DFT results

Q: What does DFT-PBEsol give for orthorhombic As2 Cr1 in Pnn2 (at a pressure of 10 GPa)?
A: The volume is 16 Å³/atom.

Q: What does rev-vdW-DF2 give for orthorhombic Cl1 Cr2 I1 Se2 in Pmm2 (+3% (001) biaxial strain)?
A: The volume is 25 Å³/atom.